First-principles data

According to MS-PBEl, a substitutional Ta impurity at the Nb site (site 1 of 2) in Hf$_{4}$Nb$_{2}$TiC$_{7}$ (Imm2) (1 in every 4 substituted) has a density of states within about 0.4 eV of the Fermi energy of 0.235 states/eV per atom.
At the r2SCAN level, a neutral vacancy on the In sublattice (next to 4 In and 8 Sc) in Sc$_{2}$HfIn$_{3}$ (P4/mmm) (24 atoms/cell) shows a density of states within about 0.4 eV of the Fermi energy of 0.795 states/eV per atom.
At the PBEsol level, Ta$_{3}$Nb$_{2}$Au (P4/mmm) shows a density of states within about 0.4 eV of the Fermi energy of 0.953 states/eV per atom.
At the r2SCAN level, a neutral Pt-on-Fe antisite (site 2 of 3) in Fe3PtAl4 (P4/mmm) (32-atom cell) (remark: doubtful) shows a density of states within about 0.4 eV of the Fermi energy of 0.421 states/eV per atom, a spin polarisation in the vicinity of the Fermi level of -31.57 %, a total spin moment per cell of 8.506 μ_B and a maximum atom-resolved spin moment of 2.634 μ_B.